SnGeSe2 [Pmc21], freestanding sheet, thickness of 2 layers by rev-vdW-DF2 → energy of cleavage 0.5 J/m²
ScInN2 [P3m1], (11-20) surface, 8.9 Å thick film by DFT (PBE) → CBM depth below vacuum 3.4 eV
GeSb2Se2Te2 [R3m], freestanding sheet, 1 layer thick by rev-vdW-DF2 (remark: doubtful) → ionization potential 5.9 eV
ScSn3 [P63/mmc], Lu substituting for Sc, 16.7% Lu substitution by rSCAN → mean density of states in a window of roughly ±0.4 eV centred on E_F 0.545 states/eV per atom
Ge11AsSi4 [P3m1], dopants on mutually distant sites by CHGNet 0.3.0 (machine-learned potential) → E_int of the pair (< 0 for attraction) -0.025 eV
AlGaIn2O6 [R3] by r2SCANh → computed band gap 3.7 eV
bcc elemental chromium, neutral H interstitial defect, 32 atoms/cell by DFT (r2SCAN) → mean density of states in a window of roughly ±0.4 eV centred on E_F 0.709 states/eV per atom
hexagonal zinc monoselenide, Cl substituting for Se, sublattice concentration 1/18 by r2SCANh → computed largest energy gap near the Fermi level 2.104 eV, computed gap between the highest occupied and lowest unoccupied levels 0.000 eV, total spin moment m_s of the cell 1 Bohr magnetons, max. atomic spin moment m_s 0.035 Bohr magnetons; vs measured: undoped ZnSe (wurtzite, P63mc): band gap = 2.8 eV (0 K, direct)